Task: estimate the HISS result for interstitial O atom in the vicinity of the a-La2O3/a-SiO2 interface (interface 1, 2.7 Å into a-La2O3, bonds to 2 La + 1 O (q = 0) and to 3 La + 1 Si (q = -2)) (remark: one site in one model; includes a wider rearrangement of the stack; the defect moves or rebonds away from this site; not converged with the cell's size; the same calculation in HSE06 missed its lab check).
Answer: E(0/-2) − EV, with EV of amorphous La2O3 2.01 eV